Simulation summary

tetragonal P42/nmc HfO2 with Gd substituting 6.25% of the cation sites and charge-compensating vacancies on 1.56% of the O sites, epitaxial constraint: polar phase (111), biaxial strain -1%, orientation of lowest energy for this phase, 1 SQS, Hf30Gd2O63; r2SCAN+rVV10 (remark: the tetragonal cell is distorted, and is tetragonal only on average); Born effective charge Z* of Gd (average): 4.05 e; Born effective charge Z* of Hf (average): 5.20 e; Born effective charge Z* of O (average): -2.61 e
Hf0.5Zr0.5O2 (polar orthorhombic Pca2₁) doped with Gd on 6.25% of the cation sublattice and charge-balanced by vacancies on 1.56% of O sites, (001) growth plane, +2% biaxial strain, disorder represented by a single quasi-random Hf15Zr15Gd2O63 supercell; r2SCAN+rVV10; Born effective charge Z* of Gd (average): 4.01 e; Born effective charge Z* of Hf (average): 5.22 e; Born effective charge Z* of Zr (average): 5.28 e; Born effective charge Z* of O (average): -2.63 e